Calculated properties

formula	space group	case	theory	remark	result
Nb2Cu	P4/nmm	-	PET-OMat-S (machine-learned potential)	-	V/N 16.4 Å3/atom
(110)-oriented Ti$_{3}$Sn surface	Cmcm, No. 63	5.0 Å thick	hybrid DFT (HSE06)	-	density of states within about 0.2 eV of the Fermi energy 1.144 states/eV per atom
BaSi$_{2}$	P6/mmm, No. 191	Mg$_{\mathrm{Si}}$ center, 1/24 substitution	r2SCAN+SOC	doubtful: the cells may differ in a second way, such as a distortion that only some of them made, so their differences needn't come from the stated change	energy of substitution -0.30 eV
(010)-oriented Zr$_{5}$In surface	Cmmm, No. 65	13.6 Å thick	DFT (LDA)	-	vacuum work function 4.25 eV
Ni$_{3}$CuAl$_{4}$	Pmmm, No. 47	neutral Ni$_{\mathrm{Cu}}$ center, supercell size: 32 atoms	DFT (LDA)	-	density of states within about 0.4 eV of the Fermi energy 0.358 states/eV per atom
CaPt$_{4}$Ga$_{6}$	P$\bar{6}$m2, No. 187	Ag$_{\mathrm{Pt}}$ center (10-fold site), 1/12 substitution	r2SCAN+rVV10	-	density of states within about 0.4 eV of the Fermi energy 0.335 states/eV per atom
HfTiS$_{2}$Se$_{2}$	P2/m, No. 10	Al$_{\mathrm{Ti}}$ center, 1/4 substitution	DFT (LDA)	-	density of states within about 0.4 eV of the Fermi energy 0.223 states/eV per atom
ordered Hf$_{0.5}$Ti$_{0.5}$Ge$_{2}$	C2/m, No. 12	-	HSEsol	-	density of states within about 0.2 eV of the Fermi energy 0.395 states/eV per atom
terbium tantalate (TbTaO₄)	C2/c	(010) facet, film 5.5 angstroms in thickness	DFT (r2SCAN)	doubtful: the cell isn't fully relaxed	net magnetization 1.00 μ_B/atom
CaMgSc$_{4}$O$_{8}$	R3m, No. 160	neutral Va$_{\mathrm{Sc}}$ center (6-fold site), 28 atoms per supercell, pure elements as reference	hybrid DFT (HSE06)	doubtful	formation energy E$_{f}$ 13.27 eV
Si2CGe	Pmm2	neutral Si vacancy (site 5 of 6), 48-atom cell, from the pure elements	DFT (LDA)	doubtful: it includes the strain energy of another functional's geometry	formation energy E$_{f}$ -0.04 eV
Pb$_{2}$AsI	R3m, No. 160	neutral Va$_{\mathrm{Pb}}$ center (6-fold site), 28 atoms per supercell, pure elements as reference	hybrid DFT (HSE06)	doubtful: it includes the strain energy of another functional's geometry	formation energy E$_{f}$ 1.51 eV